First-principles data

r2SCAN predicts that LiIn3AlGeSb3 [Pmn21, No. 31] has a formation energy of -0.25 eV per atom.